First-principles data

[HSE06 (partly with r²SCAN force constants) + T-matrix and Boltzmann transport] rhombohedral ZnInGaO4 (R3m, rhombohedral), P-on-Zn substitution, ordered model, q = +3, n_def = 1×10²⁰ cm⁻³, without phonon-carrier scattering (remark: the same calculation in r2SCAN missed its lab check on dopants that give free carriers; the defect's scattering is probably a little low; the real, disordered material conducts heat much less well): mean defect scattering rate of 0.5 THz phonons = 0.17 ns⁻¹, mean defect scattering rate of 1 THz phonons = 3.0 ns⁻¹, mean defect scattering rate of 1.5 THz phonons = 19 ns⁻¹, mean defect scattering rate of 2 THz phonons = 83 ns⁻¹, mean defect scattering rate of 3 THz phonons = 110 ns⁻¹, mean defect scattering rate of 4 THz phonons = 130 ns⁻¹
[ωB97M-V//r²SCAN+rVV10] amorphous SiO2 with 4.1 OH per nm², reaction Ru(acac)2(CO)2 → Ru(acac)2(CO)* + CO (Ru(acac)2(CO)2 = bis(acetylacetonato)dicarbonylruthenium) at a full inhibitor layer of (dimethylamino)trimethylsilane (bound by SiMe3(NMe2) + H* → SiC3H9* + C2H7N; 2.8 per nm²), less one molecule per cell,, 1.45 nm² cell (remark: not checked against measurements; an unconfirmed saddle; one patch of a glass that a learned potential made; the slab has a lower form): ΔETS (vs. separated reactants) = 0.82 eV, ETS(inhibited) − ETS(uninhibited), each at its best site = 0.46 eV
[transition-state theory on HSE06-D3(BJ)//r²SCAN+rVV10 with a CCSD(T) cluster correction] otherwise H-covered Si(110), reaction Si2H5* + H* → SiH2* + SiH4(g) (elimination from an adsorbed fragment; the group's SiH3 leaves with the other site's H, and its Si atom bonds to that site) at two bonded surface atoms (Si-Si2H5 and Si-H), 1.25 nm² cell (remark: not checked against measurements; a lower path may exist): log₁₀(k/s⁻¹) for barrier crossing at 400 °C = -9.8, log₁₀(k/s⁻¹) for barrier crossing at 600 °C = -4.5, log₁₀(k/s⁻¹) for barrier crossing at 800 °C = -1.2, log₁₀(k/s⁻¹) for barrier crossing at 1000 °C = 1.0
[HSE06 on r²SCAN+rVV10 geometries] the head-to-tail 90° domain wall on (101) in polar orthorhombic (Pca21) Zr0.75Hf0.25O2, a twin that exchanges a and c, by the operation (c,-b,a), cations ordered with one Hf in each 12-atom cell (remark: not checked against measurements): domain wall energy density = 563.9 mJ/m², areal energy barrier for the whole domain wall to move by one step, oxygen not leaving its cation tetrahedron = 46.5 mJ/m²
[HSE06 + transition-state theory with a kT/h prefactor] N vacancy near the interface of SiO2 deposited on the polar faces of Al0.25Ga0.75N, 1.3 Å into the Al0.25Ga0.75N from interface 1, the metal face, (0001), of Al0.25Ga0.75N against SiO2, total charge +2, reaction: H in the N vacancy → the vacancy + H on a nearby anion (remark: one path at one site in one model; may include a change elsewhere in the stack; not checked against measurements): log10 of the forward rate constant (s⁻¹) from the ZPE-corrected barrier at 125 °C = -5.1, log10 of the forward rate constant (s⁻¹) from the ZPE-corrected barrier at 400 °C = 2.5, zero-point-corrected log10 of the reverse reaction rate in s⁻¹ at 125 °C = -12.5, zero-point-corrected log10 of the reverse reaction rate in s⁻¹ at 400 °C = -1.9
[r²SCAN+rVV10] anatase TiO2(101), initially without adsorbates, modified by swapping 7.8 O per square nanometre for 2 Cl apiece, periodic surface cell, 1.16 nm² in area (remark: a rebuilt layer, which a real surface needn't reach): total number of ruptured back bonds in the cell = 12
[r²SCAN ΔSCF] amorphous In-Ga-O with In:Ga = 1:1, metal with a share of the trapped electrons at interstitial H (charge -1; with two electrons trapped on metals) (remark: not checked against measurements; a learned potential made the glass; some sites may ionize in a larger cell; some sites aren't minima in HSE06; most sites include a lasting rearrangement of the glass; most sites are probably less stable than at charge +1): 1σ width of the In 3d core-level shift (CLS) distribution for the 23 sites where that species is In = 0.20 eV
[HSE06 (relaxed in HSE06)] a-In-Ga-Zn-O (In:Ga:Zn = 1:4:1) containing an H_i defect, 174-atom cell, configuration 3, Fermi energy at the conduction band edge, ½H2 reference (remark: a learned potential made the glass; the activation energy is too high, to judge by measurements): E_f + Em (lowest formation energy, long-range migration barrier), q = +1 = 0.96 eV
[optB88-vdW//rev-vdW-DF2] acac-release step SiH2OC(CH3)(CHC(CH3)(O))* ⟶ acac* + SiH2* at the Mo(321) surface, acac: acetylacetonate (remark: the same calculation in rev-vdW-DF2 missed its lab check): activation energy from the adsorbed reactant = 0.52 eV
[r2SCAN] tetragonal CuAl2 (I4/mcm, tetragonal), B at a vacancy trap on the Cu sublattice, boron with 2 Cu and 8 Al in its coordination shell (remark: not checked against measurements): binding energy Eb between the vacancy and the B interstitial (zero-point vibrations omitted, positive if binding is favourable) = 0.65 eV, interstitial B–vacancy binding energy including zero-point energy (positive = attractive) = 0.70 eV
[ωB97M-V//PBE0-D3(BJ)] gas-phase reaction Ni(CO)3(NH3) → Ni(CO)2(NH3) + CO (remark: this method missed its lab check; unsure, as CCSD(T) disagrees): DH_298 (bond dissociation enthalpy) = 91.8 kJ mol⁻¹, reaction Gibbs free energy at 298 K and 1 bar = 43 kJ mol⁻¹, reaction Gibbs free energy at 500 K and 1 bar = 9 kJ mol⁻¹, reaction Gibbs free energy at 700 K and 1 bar = -25 kJ mol⁻¹
[optB88-vdW//rev-vdW-DF2] Ir(Me-amd)(CO)2 adsorbed on Ir(111), Me-amd: N,N'-dimethylacetamidinate (remark: the same calculation in rev-vdW-DF2 missed its lab check on binding energies): Gibbs free energy change on adsorption (harmonic) at 200 °C and 10 Pa = -1.88 eV, Gibbs free energy change on adsorption (harmonic) at 300 °C and 10 Pa = -1.57 eV, Gibbs free energy change on adsorption (harmonic) at 400 °C and 10 Pa = -1.27 eV
[transition-state theory on rev-vdW-DF2//r²SCAN+rVV10 (no better than guessing on published processes)] bare TiN(100) surface versus an amorphous SiO2 surface with 4.1 OH per nm², initial uptake of WCl5 after the inhibitor acetylacetone (enol) (100 Pa; a layer with a one-molecule gap in each cell wherever it stays), precursor supplied at 10 Pa (remark: this method missed its lab check on sticking probabilities; first steps on ideal surfaces, not a film's selectivity; one patch of a glass that a learned potential made; the slab has a lower form; this approach missed its lab check on selectivity; uptake on TiN(100) may be too high): log₁₀ of the uptake-rate ratio of TiN(100) to SiO2 at 250 °C = 1.3, log₁₀ of the uptake-rate ratio of TiN(100) to SiO2 at 400 °C = 2.0, log₁₀ of the uptake-rate ratio of TiN(100) to SiO2 at 550 °C = 2.3
[PW6B95-D3(BJ)//ωB97X-D3(BJ)] the gas-phase oxidative addition IrCp(CO) + NH3 → IrH(NH2)Cp(CO) (remark: the same calculation in ωB97M-V missed its lab check on transition metals' reaction enthalpies; strong spin-orbit coupling is left out): enthalpy change from reactants to products at 298 K = -124.1 kJ mol⁻¹
[ωB97M-V//ωB97X-D3(BJ)] unimolecular dissociation pathway Al(SiCl3)Cl2⁻ → SiCl3⁻ + AlCl2 in vacuum (remark: not checked against measurements): energy of dissociation at 0 K = 1.79 eV
[HSE06] Nb substituting for W in an isolated 2H-WSe2 monolayer biaxially stretched by 2% (remark: the spin is unsure; such sites, shapes and spins missed their lab check): net spin magnetic moment (q = +1) = 2 μB